First-principles data

We ran DFT (r2SCAN) on an O atom (bonded to 2 In and 1 Ga; 3.28 Å from the defect) at an O vacancy (charge 0; the missing O was bonded to 2 In and 2 Ga; nearest metals Ga at 1.7 Å, In at 1.9 Å, Ga at 2.6 Å, In at 2.7 Å and Ga at 3.6 Å) in amorphous In-Ga-Zn oxide (In:Ga:Zn = 2:3:1) (remark: such values missed their lab check; a learned potential made the glass) and found that its ¹⁷O quadrupolar coupling constant C_Q is 5.36 MHz and its EFG tensor asymmetry is 0.19.
We ran DFT (r2SCAN) on an O atom (bonded to 2 Ga and 1 Zn; 2.68 Å from the defect) at an O vacancy (charge 0; the missing O was bonded to 3 Ga; nearest metals Ga at 1.6 Å, Ga at 1.7 Å, Zn at 3.4 Å, Zn at 3.4 Å and Ga at 3.5 Å) in a-GaZnO (Ga:Zn = 2:1) (remark: such values missed their lab check; a learned potential made the glass; includes a lasting rearrangement of the glass) and found that its ¹⁷O quadrupolar coupling constant C_Q is 5.11 MHz and its EFG tensor asymmetry is 0.16.
We ran DFT (r2SCAN) on an O atom (bonded to 2 In and 1 Zn; to 3 In and 1 Zn without the defect; 2.85 Å from the defect) at an O vacancy holding one H (charge -1; as H on metal; the missing O was bonded to 3 In and 1 Ga; nearest metals Ga at 1.6 Å, In at 1.8 Å, In at 2.3 Å, In at 2.7 Å and In at 3.4 Å) in amorphous multicomponent oxide with In, Ga and Zn cations in a mole ratio of 3:1:1 (remark: such values missed their lab check; a learned potential made the glass; metals trap two of the electrons, and in HSE06 such forms are almost never as stable as charge +1) and found that its ¹⁷O quadrupolar coupling constant C_Q is 4.13 MHz and its EFG tensor asymmetry is 0.07.
When an O atom (bonded to 1 Ga and 2 Zn; 1.56 Å from the defect) at interstitial H (charge +1; as a hydroxyl; nearest metals Zn at 2.3 Å, Zn at 2.5 Å, Ga at 2.6 Å, Zn at 2.8 Å and Zn at 2.9 Å) in a-GaZnO (Ga:Zn = 1:2) is calculated with LAK on r2SCAN geometries (remark: such values missed their lab check; a learned potential made the glass), the ¹⁷O quadrupolar coupling constant C_Q is 3.11 MHz.
We ran DFT (r2SCAN) on an O atom (bonded to 4 Zn; 3.91 Å from the defect) at an O vacancy (charge 0; the missing O was bonded to 4 Zn; nearest metals Zn at 1.6 Å, Zn at 1.8 Å, Zn at 1.9 Å, Zn at 2.1 Å and Zn at 3.5 Å) in amorphous In-Zn oxide (In:Zn = 1:3) (remark: such values missed their lab check; a learned potential made the glass) and found that its ¹⁷O quadrupolar coupling constant C_Q is -1.88 MHz and its EFG tensor asymmetry is 0.28.
When an O atom (bonded to 2 In and 1 Ga; 3.78 Å from the defect) at an O vacancy with one H 2.9 Å away (charge -1; as H on metal; the missing O was bonded to 3 In and 1 Zn; the metals nearest to the vacant site are In at 1.9 Å, In at 2.1 Å, Zn at 2.2 Å, In at 2.2 Å and In at 3.6 Å) in amorphous In-Ga-Zn oxide (In:Ga:Zn = 4:1:1) is calculated with DFT (r2SCAN) (remark: such values missed their lab check; a learned potential made the glass; it may ionize in a larger cell; metals trap two of the electrons, and in HSE06 such forms are almost never as stable as charge +1), the ¹⁷O quadrupolar coupling constant C_Q is 3.25 MHz and the EFG tensor asymmetry is 0.63.
We ran HSE06 on r2SCAN geometries on an O atom (bonded to 2 In and 2 Zn at 1.97 to 2.16 Å) in amorphous multicomponent oxide with In, Ga and Zn cations in a mole ratio of 5:1:3 (quenched structure 5, no defects) (remark: such values missed their lab check; a learned potential made the glass) and found that its ¹⁷O quadrupolar coupling constant C_Q is -1.78 MHz.
We ran DFT (r2SCAN) on an O atom (bonded to 1 Ga and 2 Zn at 1.85 to 1.98 Å) in a-GaZnO (Ga:Zn = 1:5) (quenched structure 5, no defects) (remark: such values missed their lab check; a learned potential made the glass) and found that its ¹⁷O quadrupolar coupling constant C_Q is 5.08 MHz and its EFG tensor asymmetry is 0.45.
We ran HSE06 on r2SCAN geometries on an O atom (bonded to 2 Ga and 1 Zn; 3.24 Å from the defect) at interstitial H (charge +1; as a hydroxyl; nearest metals Ga at 2.4 Å, Zn at 2.6 Å, Zn at 2.6 Å, Ga at 2.6 Å and Zn at 2.7 Å) in a-GaZnO (Ga:Zn = 1:1) (remark: such values missed their lab check; a learned potential made the glass) and found that its ¹⁷O quadrupolar coupling constant C_Q is 5.56 MHz.
We ran HSE06 on r2SCAN geometries on an O atom (bonded to 2 In and 2 Zn; 2.66 Å from the defect) at an O vacancy (charge +2; the missing O was bonded to 1 In and 3 Zn; nearest metals Zn at 1.9 Å, Zn at 2.1 Å, In at 2.5 Å, Zn at 2.6 Å and Zn at 3.1 Å) in amorphous multicomponent oxide with In, Ga and Zn cations in a mole ratio of 2:1:3 (remark: such values missed their lab check; a learned potential made the glass) and found that its ¹⁷O quadrupolar coupling constant C_Q is -2.25 MHz.
When an O atom (bonded to 4 In; 3.54 Å from the defect) at interstitial H (charge +1; as a hydroxyl; nearest metals Ga at 2.5 Å, In at 2.7 Å, Zn at 2.8 Å, Ga at 3.1 Å and In at 3.1 Å) in amorphous multicomponent oxide with In, Ga and Zn cations in a mole ratio of 3:2:1 is calculated with HSE06 on r2SCAN geometries (remark: such values missed their lab check; a learned potential made the glass; includes a lasting rearrangement of the glass), the ¹⁷O quadrupolar coupling constant C_Q is -3.50 MHz.
When an O atom (bonded to 2 In and 1 Ga at 1.85 to 2.12 Å) in a-InGaO (In:Ga = 1:2) (quenched structure 4, no defects) is calculated with HSE06 on r2SCAN geometries (remark: such values missed their lab check; a learned potential made the glass), the ¹⁷O quadrupolar coupling constant C_Q is 5.48 MHz.
We ran HSE06 on r2SCAN geometries on an O atom (bonded to 2 In and 1 Zn at 1.93 to 2.09 Å) in a-InGaZnO$_4$ cooled at a rate of 3 × 10¹² K/s (quenched structure 6, no defects) (remark: such values missed their lab check; a learned potential made the glass) and found that its ¹⁷O quadrupolar coupling constant C_Q is 4.19 MHz.
We ran HSE06 on r2SCAN geometries on an O atom (bonded to 2 In and 1 Ga; to 1 In, 1 Ga and 2 Zn without the defect; 2.87 Å from the defect) at an O vacancy (charge +2; the missing O was bonded to 2 In, 1 Ga and 1 Zn; nearest metals Ga at 1.6 Å, Zn at 2.1 Å, In at 2.6 Å, In at 2.8 Å and Zn at 3.4 Å) in amorphous multicomponent oxide with In, Ga and Zn cations in a mole ratio of 2:1:2 (remark: such values missed their lab check; a learned potential made the glass) and found that its ¹⁷O quadrupolar coupling constant C_Q is 5.50 MHz.
We ran DFT (r2SCAN) on an O atom (bonded to 4 In at 2.06 to 2.39 Å) in amorphous In2O3 (defect-free, quenched sample 6) (remark: such values missed their lab check; a learned potential made the glass) and found that its ¹⁷O quadrupolar coupling constant C_Q is -1.64 MHz and its EFG tensor asymmetry is 0.25.
When an O atom (bonded to 2 Ga and 2 Zn at 1.91 to 2.12 Å) in amorphous In-Ga-Zn oxide (In:Ga:Zn = 1:3:2) (defect-free, quenched sample 6) is calculated with DFT (r2SCAN) (remark: such values missed their lab check; a learned potential made the glass; the sign means little, as η is near 1), the ¹⁷O quadrupolar coupling constant C_Q is 3.01 MHz and the EFG tensor asymmetry is 0.98.